DFT results

amorphous SiCN:H with a hydrogen content of 39 at.% (simulation cell Si₃₆N₂₂C₂₈H₅₄), reaction Si-C + HBr → Si-Br + H-C of one molecule with one Si-C bond, at one 1.87 Å bond picked for a low product, with the attacked Si bonded to 1 H, 1 N and 2 C, and the leaving C to 4 Si at angles of 104°, 108° and 129° to the bond | PBE0-D3(BJ) on r2SCAN+rVV10 geometries (remark: the glass is a bond-switching model; the highest of 2 saddles) | calculated transition-state band gap at Γ 5.54 eV
HfAl₂O₅ glass, reaction Hf-O + HF → Hf-F + H-O of one molecule with one Hf-O bond, at one 2.23 Å bond picked as typical, with the attacked Hf bonded to 5 O, and the leaving O to 1 Al and 2 Hf at angles of 100° and 140° to the bond | PBE0-D3(BJ) on r2SCAN+rVV10 geometries (remark: a learned potential made the glass; the molecule falls apart with no barrier) | calculated Γ-point band gap of the product supercell 6.54 eV
borophosphosilicate glass with three B and two P to 14 Si (modelled as Si28B6P4O75), reaction Si-O + H2O → Si-OH + H-O of one molecule with one Si-O bond, at one 1.62 Å bond picked for a low transition state, with the attacked Si bonded to 4 O, and the leaving O to 2 Si at an angle of 144° to the bond | PBE0-D3(BJ) on r2SCAN+rVV10 geometries (remark: the glass is a bond-switching model) | calculated HOMO–LUMO gap at Γ of the initial molecule-free cell 7.81 eV | calculated band gap Eg of the simulation cell (Γ point, pre-reactive complex) 7.09 eV | calculated transition-state band gap at Γ 7.81 eV | calculated Γ-point band gap of the product supercell 7.79 eV
hydrogenated amorphous silicon nitride (SiN:H) with 20% H (modelled as Si44N62H26), reaction Si-H + H2S → Si-SH + H2 of one molecule with one Si-H bond, at one 1.48 Å bond picked for a low transition state, with the attacked Si bonded to 1 H and 3 N, and the leaving H to 1 Si | PBE0-D3(BJ) on r2SCAN+rVV10 geometries (remark: the glass is a bond-switching model) | calculated HOMO–LUMO gap at Γ of the initial molecule-free cell 5.73 eV | calculated band gap Eg of the simulation cell (Γ point, pre-reactive complex) 5.92 eV | calculated transition-state band gap at Γ 5.35 eV | calculated Γ-point band gap of the product supercell 5.80 eV
HfO₂ glass, reaction Hf-O + CH3OH → Hf-OCH3 + H-O of one molecule with one Hf-O bond, at one 1.92 Å bond picked for a low transition state, with the attacked Hf bonded to 7 O, and the leaving O to 2 Hf at an angle of 113° to the bond | PBE0-D3(BJ) on r2SCAN+rVV10 geometries (remark: a learned potential made the glass; the molecule falls apart with no barrier; the attacked bond doesn't fully break) | calculated Γ-point band gap of the product supercell 6.43 eV
ZrO₂ glass, reaction Zr-O + H2O → Zr-OH + H-O of one molecule with one Zr-O bond, at one 1.96 Å bond picked for a low product, with the attacked Zr bonded to 6 O, and the leaving O to 2 Zr at an angle of 146° to the bond | r2SCAN+rVV10 (remark: a learned potential made the glass; the attacked bond doesn't fully break) | calculated transition-state band gap at Γ 4.17 eV | calculated Γ-point band gap of the product supercell 4.07 eV
Si₅₂N₅₆H₁₆ model of Si-rich a-SiN:H with 13% hydrogen content, reaction Si-N + H2 → Si-H + H-N of one molecule with one Si-N bond, at one 1.79 Å bond picked for a low transition state, with the attacked Si bonded to 2 N and 2 Si, and the leaving N to 3 Si at angles of 112° and 115° to the bond | PBE0-D3(BJ) on r2SCAN+rVV10 geometries (remark: the glass is a bond-switching model; the attacked bond doesn't fully break) | calculated transition-state band gap at Γ 4.09 eV | calculated Γ-point band gap of the product supercell 3.90 eV
hydrogenated amorphous SiC with 42 atomic percent hydrogen (simulated as Si₄₀C₄₄H₆₀), reaction Si-Si + H2 → Si-H + H-Si of one molecule with one Si-Si bond, at one 2.49 Å bond picked for a low product, with the attacked Si bonded to 3 C and 1 Si, and the leaving Si to 1 H, 2 C and 1 Si at angles of 96°, 107° and 119° to the bond | PBE0-D3(BJ) on r2SCAN+rVV10 geometries (remark: the glass is a bond-switching model) | calculated HOMO–LUMO gap at Γ of the initial molecule-free cell 4.47 eV | calculated band gap Eg of the simulation cell (Γ point, pre-reactive complex) 4.44 eV | calculated transition-state band gap at Γ 4.18 eV | calculated Γ-point band gap of the product supercell 4.58 eV